DFT results

Calculations on hexagonal Pd6Ge2As (space group P-62m) with PET-OMat-S (machine-learned potential) yield an elastic constant C44 of 63.83 GPa, a Poisson's ratio (Hill average) of 0.395, a longitudinal speed of sound in a polycrystal of 4.325 km/s, a transverse speed of sound in a polycrystal of 1.800 km/s and an elastic Debye temperature of 243.0 K. Calculations on tetragonal Ti3MoCu2 (space group P4/mmm) with EAM (force field) (remark: doubtful: it relaxed to a cell whose proportions differ from the given one's by over 8%) yield an elastic constant C44 of 82.94 GPa, a Poisson's ratio (Hill average) of 0.318, a longitudinal speed of sound in a polycrystal of 5.477 km/s, a transverse speed of sound in a polycrystal of 2.830 km/s and an elastic Debye temperature of 379.1 K. With PET-OMAD-S (machine-learned potential), we obtain for tetragonal TiAgCuAl (space group P4mm) an elastic constant C44 of 82.22 GPa, a Poisson's ratio (Hill average) of 0.296, a longitudinal speed of sound in a polycrystal of 5.277 km/s, a transverse speed of sound in a polycrystal of 2.842 km/s and an elastic Debye temperature of 385.8 K. Calculations on tetragonal ordered Mg0.25Hg0.5Zn0.25Se (space group I-42m) with PET-OMat-S (machine-learned potential) yield an elastic constant C44 of 24.80 GPa, a highest zone-centre vibration of the computed cell of 260.2 cm⁻¹, an energy of mixing from Hg3ZnSe4 and Mg3ZnSe4 in the I-42m structure of 7.297 meV/atom, a Poisson's ratio (Hill average) of 0.330, a longitudinal speed of sound in a polycrystal of 3.368 km/s and a transverse speed of sound in a polycrystal of 1.695 km/s. Calculations on tetragonal ScZr2Al (space group P4/mmm) with SevenNet-0 (machine-learned potential) (remark: doubtful: it relaxed to a cell whose proportions differ from the given one's by over 8%) yield an elastic constant C44 of 19.80 GPa and a Poisson's ratio (Hill average) of 0.418. Calculations on rhombohedral Sc4C2F (space group R-3m) with SevenNet-l3i5 (machine-learned potential) yield an elastic constant C44 of 27.72 GPa, a Poisson's ratio (Hill average) of 0.288, a longitudinal speed of sound in a polycrystal of 6.880 km/s, a transverse speed of sound in a polycrystal of 3.751 km/s and an elastic Debye temperature of 500.1 K. With PET-OMat-S (machine-learned potential), we obtain for MnNiZn6 (space group P4/mmm) an elastic constant C44 of 68.78 GPa, a Poisson's ratio (Hill average) of 0.196, a longitudinal speed of sound in a polycrystal of 3.805 km/s, a transverse speed of sound in a polycrystal of 2.339 km/s and an elastic Debye temperature of 324.4 K. With PET-OMat-S (machine-learned potential), we obtain for tetragonal MnCo5Ga2 (space group I4/mmm) an elastic constant C44 of 114.5 GPa, a Poisson's ratio (Hill average) of 0.303, a longitudinal speed of sound in a polycrystal of 5.460 km/s, a transverse speed of sound in a polycrystal of 2.904 km/s and an elastic Debye temperature of 425.0 K.